Calculated properties

B₄FMgSc₃ in P3m1 by DFT (r2SCAN) -> theoretical density 3.27 g/cm3, E_hull (compound itself excluded from the hull) 59 meV/atom, atomization energy per atom 5.57 eV per atom, DOS(EF) 0.30 per eV per atom
Li₁₂MgNa₃O₄₈SiV₁₅ in P1 by DFT (r2SCAN) -> theoretical density 3.00 g/cm3, E_hull (compound itself excluded from the hull) 18 meV/atom, atomization energy per atom 5.47 eV per atom
Cs2Na2SnSi11As8P4 in Pm by DFT (r2SCAN) -> theoretical density 3.15 g/cm3, E_hull (compound itself excluded from the hull) 27 meV/atom, atomization energy per atom 3.68 eV per atom
O₁₁S₄ in P2₁ by DFT (r2SCAN) -> theoretical density 2.20 g/cm3, E_hull (compound itself excluded from the hull) 6 meV/atom, atomization energy per atom 3.97 eV per atom
Li₆O₄Zn in Cmcm by DFT (r2SCAN) -> theoretical density 2.86 g/cm3, E_hull (compound itself excluded from the hull) 53 meV/atom, atomization energy per atom 3.91 eV per atom
KLiO₅SiTi in P4/nmm by DFT (r2SCAN) -> theoretical density 3.10 g/cm3, E_hull (compound itself excluded from the hull) 41 meV/atom, atomization energy per atom 5.75 eV per atom
Al₂Te₅ in C2/m by r2SCAN+rVV10 -> theoretical density 4.90 g/cm3, E_hull (compound itself excluded from the hull) -5 meV/atom, atomization energy per atom 3.24 eV per atom
Ag₁₅Cu₈HgO₃₂P₈ in P1 by DFT (r2SCAN) -> theoretical density 6.26 g/cm3, E_hull (compound itself excluded from the hull) 74 meV/atom, atomization energy per atom 4.26 eV per atom, DOS(EF) 0.00 per eV per atom
Ag₄Sb₂Sr in R3̄m by DFT (PBEsol) -> theoretical density 8.06 g/cm3, DOS(EF) 0.17 per eV per atom
HfTi7O16 in P-42m by DFT (r2SCAN) -> theoretical density 4.54 g/cm3, E_hull (compound itself excluded from the hull) 14 meV/atom, atomization energy per atom 6.90 eV per atom
TiRe2C2 in R-3m by DFT (r2SCAN) -> theoretical density 13.33 g/cm3, E_hull (compound itself excluded from the hull) 160 meV/atom, atomization energy per atom 7.22 eV per atom, DOS(EF) 0.37 per eV per atom
CrCo2Pt4 in C2/m by DFT (r2SCAN) -> theoretical density 16.07 g/cm3, E_hull (compound itself excluded from the hull) 41 meV/atom, atomization energy per atom 5.31 eV per atom, DOS(EF) 0.67 per eV per atom
LiGeB6 in Cmce by DFT (PBEsol) -> theoretical density 3.34 g/cm3, E_hull (compound itself excluded from the hull) -21 meV/atom
Ca₅O₁₅V₄ in P1 by DFT (r2SCAN) -> theoretical density 3.78 g/cm3, atomization energy per atom 5.96 eV per atom
BeP₄Zn in P2₁/c by DFT (r2SCAN) -> theoretical density 3.07 g/cm3, E_hull (compound itself excluded from the hull) 40 meV/atom, atomization energy per atom 3.47 eV per atom
BiF₃In₂O₃ in P1̄ by DFT (r2SCAN) -> theoretical density 7.40 g/cm3, E_hull (compound itself excluded from the hull) 38 meV/atom, atomization energy per atom 4.18 eV per atom
CaMgSi in P4/nmm by vdW-DF-cx -> theoretical density 2.23 g/cm3, DOS(EF) 0.052 per eV per atom
Li13Cu4MgAl15Se7S25 in P1 by DFT (r2SCAN) -> theoretical density 2.72 g/cm3, E_hull (compound itself excluded from the hull) 31 meV/atom, atomization energy per atom 4.11 eV per atom
ThHfPd6 in P63/mmc by DFT (r2SCAN) -> theoretical density 12.70 g/cm3, E_hull (compound itself excluded from the hull) 34 meV/atom, atomization energy per atom 5.49 eV per atom, DOS(EF) 0.16 per eV per atom
Al₂BeN₄Sn in I4̄2m by DFT (r2SCAN) -> theoretical density 4.60 g/cm3, E_hull (compound itself excluded from the hull) 60 meV/atom, atomization energy per atom 5.19 eV per atom
In₂Se₃ in I4₁/amd by r2SCAN+rVV10 -> theoretical density 5.71 g/cm3, E_hull (compound itself excluded from the hull) -25 meV/atom, atomization energy per atom 3.35 eV per atom; vs observed: In2Se3 (phase not stated): density 5.67 g/cm³ (300 K), cohesive energy 3.05 eV per atom (heats of formation)
Ag₂O₇Pt₂ in Fd3̄m by DFT (r2SCAN) -> theoretical density 9.39 g/cm3, E_hull (compound itself excluded from the hull) 12 meV/atom, atomization energy per atom 3.77 eV per atom, DOS(EF) 0.28 per eV per atom
Al₇NO₉ in C2/m by DFT (r2SCAN) -> theoretical density 3.44 g/cm3, E_hull (compound itself excluded from the hull) 37 meV/atom, atomization energy per atom 6.34 eV per atom
Be₂HgS₅Zn₂ in P2₁ by r2SCAN+rVV10 -> theoretical density 4.67 g/cm3, E_hull (compound itself excluded from the hull) 28 meV/atom, atomization energy per atom 3.62 eV per atom